We ran optB86b-vdW on r²SCAN geometries on Os diffusing by the vacancy mechanism in NiAl (nickel monoaluminide) (space group No. 221) (starting from Os on Al's site and a vacancy of Al, whose lowest pair has Os moved to Ni's site) (remark: not checked against measurements; a lower, disordered structure isn't counted; an upper bound; activation energies built on it missed their lab check) and found that its barrier to long-range 3D migration is 1.94 eV and its peak energy of the highest impurity–vacancy exchange step, measured from the most strongly bound impurity–vacancy pair is 1.25 eV.
When the reaction Al-O + H2 → Al-H + H-O of one molecule with one Al-O bond in Al2SiO5 glass (at one 1.74 Å bond picked as typical, with the attacked Al bonded to 4 O, and the leaving O to 3 Al at angles of 100° and 129° to the bond) is calculated with r²SCAN+rVV10 (remark: barely checked against measurements; a learned potential made the glass; other bonds change too; probably about 0.2 eV too low, to judge by coupled cluster on molecules; the search is unsure in glasses with a metal; the attacked bond doesn't fully break; a higher saddle may lie on the way), the ΔE‡ (relative to the separated gas molecule and glass) is 2.55 eV and the activation energy relative to the molecule's lowest-energy state next to the bond is 1.46 eV.
When a recoiling O atom in HfO2 (monoclinic baddeleyite structure, axes a < b < c, β = 99°, bonded to 3 Hf, 192-atom cell at 0 K, kicked along [0.56 1 0.7], 55° from pointing at a bonded neighbour, on a line that passes 0.8 Å from the O atom 2.7 Å ahead) is calculated with r²SCAN molecular dynamics (remark: this method missed its lab check in oxides), the threshold displacement energy for any permanent damage is 34.2 eV and the threshold displacement energy for Frenkel pair formation (not necessarily involving the struck atom) is 34.2 eV.
We ran PBEsol on HSE06 geometries on the Ge-N pair (Ge(Ga)–N(i)) in wurtzite gallium nitride (charge +1, spin 1/2, about C1 symmetry, nucleus: N with 1 N at 1.33 Å and 2 Ga at 1.89 to 1.90 Å, part of the defect and with the most spin) and found that its a_iso(¹⁴N) is 11.5 MHz, its nitrogen-14 anisotropic hyperfine parameter (A∥ − a)/2 is 22.8 MHz, its ¹⁴N nuclear quadrupole coupling constant is -3.98 MHz and its spin density integrated over the atom's Voronoi cell is 0.431 electrons.
We ran PW6B95-D3(BJ)//ωB97X-D3(BJ) on the reactant complex of the gas-phase reaction Mo(MeCp)(CO)(NO) + Si(NH2)(OSiH3)3 → MoH(NHSi(OSiH3)3)(MeCp)(CO)(NO) (singlet; second reactant: a molecular model of an amino group on oxide; surface modeled: silicon oxynitride) (remark: not checked against measurements) and found that its enthalpy change from the free reactants at 298 K is -166.4 kJ/mol.
We ran PBE0-D3(BJ)//ωB97X-D3(BJ) on the gas-phase ligand exchange AlHCl2 + SiH4 → AlH2Cl + SiH3Cl (remark: not checked against measurements; the saddle lies below the separated products) and found that its Δ‡H at 298 K (singlet PES, referenced to separated reactants) is 63.5 kJ/mol.
When an O atom in an interstitial position near the boundary between monoclinic HfO2(001) and amorphous SiO2 (2.1 Å into the monoclinic HfO2 from interface 1, bonded to 1 O at charge +2, bonded to 1 Hf + 2 Si at charge -2) is calculated with TASK (remark: one site in one model; includes a wider rearrangement of the stack; the defect moves or rebonds away from this site; not converged with the cell's size; its depth differs with its charge; the same calculation in HSE06 missed its lab check), the thermodynamic transition level ε(+2/0) referenced to the valence band maximum of monoclinic HfO2 is 1.70 eV.
When an O atom (bonded to 3 Ga; 2.60 Å from the defect) (the higher in coupling of 2 such) at an O vacancy with one H 2.4 Å away (charge -1; as H on metal; the missing O was bonded to 2 Ga and 1 Zn; the metals nearest to the vacant site are Ga at 1.5 Å, Zn at 1.7 Å, Ga at 2.1 Å, Ga at 2.6 Å and Ga at 2.9 Å) in amorphous Ga-Zn oxide (Ga:Zn = 5:1) is calculated with LAK on r²SCAN geometries (remark: such values missed their lab check; a learned potential made the glass; metals trap two of the electrons), the ¹⁷O C_Q is 5.91 MHz.
When the reaction CH3OH* → CH3* + OH* on Rh(111) precovered with 1.9 (MeCp) per nm² (1.57 nm² cell) is calculated with RPBE//rev-vdW-DF2 (remark: it binds differently on the clean surface; the clean surface's cell may differ in width), the ΔETS relative to the clean surface (gas-phase reference for both) is 0.47 eV.
When the reaction C2H4(g) → C2H4* (addition to dangling bonds; one C atom bonds to each site) at two top atoms that face each other across a trough (bare Ge and bare Ge) on H-covered Ge(110) surface, apart from the reacting sites (1.36 nm² cell) is calculated with RPBE//r²SCAN+rVV10 (remark: not checked against measurements), the adsorption energy before reaction, E(adsorbed) − E(separated) is 0.06 eV and the reaction energy from separated reactants to product is -1.35 eV.
When an O atom (bonded to 1 In and 3 Zn; 3.86 Å from the defect) at an O vacancy holding one H (charge +1; as H on metal; the missing O was bonded to 2 In and 2 Zn; nearest metals Zn at 2.0 Å, In at 2.2 Å, Zn at 2.3 Å, In at 2.4 Å and In at 2.8 Å) in amorphous indium zinc oxide with an atomic In:Zn ratio of 1:5 is calculated with HSE06 on r²SCAN geometries (remark: such values missed their lab check; a learned potential made the glass; the sign means little, as η is near 1), the ¹⁷O C_Q is 3.13 MHz.
We ran r²SCAN on HSE06 geometries on the Al-H pair (Al(Ti)–H(i)) in tetragonal strontium titanate (charge +1, spin 1/2, about C1 symmetry, nucleus: O with 2 Ti at 1.94 to 1.99 Å and 3 Sr at 2.63 to 2.85 Å, 5.25 Å from the atom with the most spin) (remark: some of the distortion may be the host's own; in a test radical the isotropic part was over 25% off the all-electron value) and found that its isotropic ¹⁷O HFCC is -5.95 MHz and its anisotropic ¹⁷O hyperfine coupling constant b (A∥ = a + 2b) is -5.20 MHz.